compound & space group & system & method & remark & result \\
\hline
BeMnS$_2$ & I$\bar{4}$2d & - & r²SCAN & - & volume 17.6 Å³ per atom \\
Ga2SbNAs2 & P3m1 & - & LDA & doubtful: it includes the strain energy of another functional's geometry & formation energy 0.08 eV per atom \\
GaN$_2$Ti$_3$ & P6$_3$/mmc & P = 7.5 GPa & MACE-MPA-0 (machine-learned potential) & - & volume 11.5 Å³ per atom \\
MgPb$_4$SSe$_4$ & I4/m & - & rSCAN & doubtful: it includes the strain energy of another functional's geometry & formation energy -0.81 eV per atom \\
Cd$_2$Hg$_2$STe$_3$ & P3m1 & (0001)-plane biaxial strain: -1% & SevenNet-0 (machine-learned potential) & - & volume 33.8 Å³ per atom \\
Mn3Co2Ni7 & Pmmm & -0.75% uniaxial strain along [100] & MEAM (force field) & - & energy relative to the unstrained cell 0.268 meV/atom; uniaxial stress, positive in tension -1.003 GPa \\
CaMgMn4O10 & Amm2 & - & HSE06 & not the ground state & largest spin moment on one atom 2.441 μB \\
CdHfN$_2$ & P3m1 & - & SCAN+rVV10 & - & volume 13.4 Å³ per atom \\